First-principles data

crystal	case	theory	remark	substitution energy E$_{sub}$ [eV]
D019 Ir$_{3}$W	point defect $\mathrm{Lu_{W}}$, 1 in 6	r2SCAN+SOC	doubtful: it includes the strain energy of another functional's geometry	-1.42